Calculated properties

1. dissociative electron attachment to gas-phase MoHF₄ yielding MoHF₃⁻ + F: B2GP-PLYP-D3(BJ)//ωB97X-D3(BJ) (remark: not checked against measurements) Eth (thermochemical, 0 K) 2.40 eV
2. the gas-phase dissociative ionization e⁻ + Hf(CF3)Cl3 → HfCl3⁺ + CF3 + 2 e⁻: r2SCAN-D4//ωB97X-D3(BJ) (remark: not checked against measurements) Eth (thermochemical, 0 K) 10.76 eV
3. the gas-phase dissociative electron attachment e⁻ + AlMe2(dmae) → AlMe(dmae) + CH3⁻, dmae: 2-dimethylaminoethoxo: B2GP-PLYP-D3(BJ)//ωB97X-D3(BJ) (remark: not checked against measurements) Eth (thermochemical, 0 K) 3.69 eV
4. dissociative electron ionisation of an isolated ZnS molecule into Zn⁺, neutral S and 2 outgoing electrons: r2SCAN-D4//ωB97X-D3(BJ) (remark: not checked against measurements) Eth (thermochemical, 0 K) 10.96 eV
5. gas-phase dissociative electron attachment e⁻ + Ge(OH)(hfac) → Ge(OH) + hfac⁻, hfac: hexafluoroacetylacetonato: ωB97M-V//ωB97X-D3(BJ) (remark: not checked against measurements) Eth (thermochemical, 0 K) 0.20 eV
6. dissociative electron attachment to gas-phase SiH₃I yielding SiH₃⁻ + I: CCSD(T)//ωB97X-D3(BJ) (remark: not checked against measurements) Eth (thermochemical, 0 K) 1.69 eV
7. gas-phase dissociative electron attachment e⁻ + SiH2Et2 → SiHEt2⁻ + H: B2GP-PLYP-D3(BJ)//ωB97X-D3(BJ) (remark: not checked against measurements) Eth (thermochemical, 0 K) 2.94 eV
8. electron-impact fragmentation of NF₂Cl gas into the cation NF₂⁺ and the atomic anion Cl⁻: PBE0-D3(BJ)//ωB97X-D3(BJ) (remark: not checked against measurements) Eth (thermochemical, 0 K) 9.60 eV
9. gas-phase dissociative ionization e⁻ + SiMe(OMe)3 → SiMe(OMe)2 + OCH3⁺ (rearranged) + 2 e⁻: B2GP-PLYP-D3(BJ)//ωB97X-D3(BJ) (remark: not checked against measurements) Eth (thermochemical, 0 K) 12.41 eV
10. electron-impact fragmentation of MgCl(NH₂) gas into the cation Mg(NH₂)⁺ and the atomic anion Cl⁻: PBE0-D3(BJ)//ωB97X-D3(BJ) (remark: not checked against measurements) Eth (thermochemical, 0 K) 8.40 eV
11. gas-phase dissociative ionization e⁻ + BiPh3 → BiPh2 + Ph⁺ + 2 e⁻: B2GP-PLYP-D3(BJ)//ωB97X-D3(BJ) (remark: not checked against measurements) Eth (thermochemical, 0 K) 10.97 eV
12. gas-phase electron-impact dissociative ionization Ru(CO)(PF₃) + e⁻ → CO⁺ + Ru(PF₃) + 2e⁻: CCSD(T)//ωB97X-D3(BJ) (remark: not checked against measurements; some of this molecule's thresholds have a large triples correction; a ground state's spin is unsure) Eth (thermochemical, 0 K) 15.98 eV
13. gas-phase ion-pair formation e⁻ + PH(OMe) → P(OMe)⁺ + H⁻ + e⁻: CCSD(T)//ωB97X-D3(BJ) (remark: not checked against measurements) Eth (thermochemical, 0 K) 10.31 eV
14. gas-phase dissociative ionization e⁻ + GaMePh → GaPh⁺ + CH3 + 2 e⁻: B2GP-PLYP-D3(BJ)//ωB97X-D3(BJ) (remark: not checked against measurements) Eth (thermochemical, 0 K) 8.97 eV
15. gas-phase ion-pair formation e⁻ + SiHMe → SiMe⁺ + H⁻ + e⁻: CCSD(T)//ωB97X-D3(BJ) (remark: not checked against measurements) Eth (thermochemical, 0 K) 9.51 eV
16. electron-impact fragmentation of CF₃CF₂CH₃ gas into the cation CH₃CF₂CF₂⁺ and the atomic anion F⁻, parent molecule: 1,1,1,2,2-pentafluoropropane: PBE0-D3(BJ)//ωB97X-D3(BJ) (remark: not checked against measurements) Eth (thermochemical, 0 K) 10.58 eV
17. CF₃⁺ + SH + 2e⁻ channel in electron ionization of gas-phase CF₃SH, parent molecule: trifluoromethanethiol: PBE0-D3(BJ)//ωB97X-D3(BJ) (remark: not checked against measurements) Eth (thermochemical, 0 K) 12.25 eV
18. H⁻ production by DEA to gas-phase SiHFBr₂ with SiFBr₂ as the neutral fragment: r2SCAN-D4//ωB97X-D3(BJ) (remark: not checked against measurements) Eth (thermochemical, 0 K) 2.99 eV
19. gas-phase dissociative ionization e⁻ + Si(OMe)2 → Si(OMe)⁺ + OCH3 + 2 e⁻: CCSD(T)//ωB97X-D3(BJ) (remark: not checked against measurements) Eth (thermochemical, 0 K) 11.04 eV
20. gas-phase electron-impact dissociative ionization MnO(OH)₂ + e⁻ → OH⁺ + MnO(OH) + 2e⁻: CCSD(T)//ωB97X-D3(BJ) (remark: not checked against measurements; some of this molecule's thresholds have a large triples correction; spin-contaminated) Eth (thermochemical, 0 K) 16.34 eV
21. gas-phase dissociative electron attachment e⁻ + SiMe3(OPh) → SiMe2(OPh)⁻ + CH3: B2GP-PLYP-D3(BJ)//ωB97X-D3(BJ) (remark: not checked against measurements) Eth (thermochemical, 0 K) 2.63 eV
22. gas-phase dissociative electron attachment e⁻ + SiH3(SMe) → SiH3⁻ + SMe: ωB97M-V//ωB97X-D3(BJ) (remark: not checked against measurements) Eth (thermochemical, 0 K) 2.16 eV
23. gas-phase electron-impact dissociative ionization As(OH)₂ + e⁻ → OH⁺ + As(OH) + 2e⁻: PBE0-D3(BJ)//ωB97X-D3(BJ) (remark: not checked against measurements) Eth (thermochemical, 0 K) 16.42 eV
24. gas-phase reaction e + SO₂(OH) → SO(OH) + O⁺ + 2e: r2SCAN-D4//ωB97X-D3(BJ) (remark: not checked against measurements) Eth (thermochemical, 0 K) 17.71 eV
25. dissociative electron attachment to gas-phase SnH₂I yielding SnHI⁻ + H: r2SCAN-D4//ωB97X-D3(BJ) (remark: not checked against measurements) Eth (thermochemical, 0 K) 0.02 eV
26. the gas-phase dissociative ionization e⁻ + Si(tBu)F2 → SiF2⁺ + tBu + 2 e⁻: CCSD(T)//ωB97X-D3(BJ) (remark: not checked against measurements) Eth (thermochemical, 0 K) 12.18 eV
27. the gas-phase dissociative electron attachment e⁻ + SeF3 → SeF2 + F⁻: PBE0-D3(BJ)//ωB97X-D3(BJ) (remark: not checked against measurements) Eth (thermochemical, 0 K) -0.47 eV
28. gas-phase dissociative ionization e⁻ + SnF4(thf) → SnF4 + THF⁺ + 2 e⁻, thf: tetrahydrofuran: B2GP-PLYP-D3(BJ)//ωB97X-D3(BJ) (remark: not checked against measurements) Eth (thermochemical, 0 K) 10.43 eV
29. gas-phase dissociative electron attachment e⁻ + PH2(OMe) → PH(OMe) + H⁻: ωB97M-V//ωB97X-D3(BJ) (remark: not checked against measurements) Eth (thermochemical, 0 K) 2.55 eV
30. Br⁻ production by DEA to gas-phase NbBr₄ with NbBr₃ as the neutral fragment: CCSD(T)//ωB97X-D3(BJ) (remark: not checked against measurements) Eth (thermochemical, 0 K) 0.21 eV
31. gas-phase dissociative electron attachment e⁻ + EtCpH → C6H7⁻ (SMILES [CH2]C1=CC=CC1) + CH3, parent molecule: 1-ethylcyclopentadiene: PBE0-D3(BJ)//ωB97X-D3(BJ) (remark: not checked against measurements) Eth (thermochemical, 0 K) 2.34 eV
32. dissociative ionization of gas-phase SiClI by electron impact to give SiI⁺ + Cl + 2e⁻: B2GP-PLYP-D3(BJ)//ωB97X-D3(BJ) (remark: not checked against measurements) Eth (thermochemical, 0 K) 11.39 eV